formula; space group; case; theory; E_vac − EF [eV]
MoCoNi2Si5 (molybdenum cobalt nickel silicide); No. 119; (100) surface, d_slab = 7.5 Å; DFT (r2SCAN); 4.55
Mg-Sc-Ni compound MgScNi; No. 123; (110) surface, d_slab = 9.0 Å; HSEsol; 3.61
Ru2NiCu5; P3m1; (11-20) surface, 3.9 Å film; DFT (PBEsol); 4.55
In3Te (indium telluride); No. 62; (001) surface, d_slab = 12.9 Å; DFT (LDA); 4.14